Computed values

amorphous InGaZnO4 (cooled at 270 K/ps), 16 O atoms (those within 4 Å of the defect) at an O vacancy holding two H (charge 0; as two H on metals; the missing O was bonded to 2 In and 1 Ga; nearest metals Ga at 1.8 Å, In at 2.3 Å, Zn at 2.8 Å, In at 2.9 Å and Zn at 3.5 Å) by DFT (r2SCAN) (remark: not checked against measurements; a learned potential made the glass; includes a lasting rearrangement of the glass) → average initial-state O 1s core-level binding energy shift relative to the same atoms in the defect-free structure -0.14 eV